Computed values

Task: estimate the r2SCAN result for MoAl₃Mg₂S₈ in R3̄m, no. 166.
Answer: ⟨μ_spin(Mo)⟩ including induced moments 3 μ_B

Task: estimate the r2SCAN+rVV10 result for CdMg₃Te₄ in P4̄3m, no. 215.
Answer: shortest Mg–Te distance 2.79 Å and shortest Cd–Te distance 2.83 Å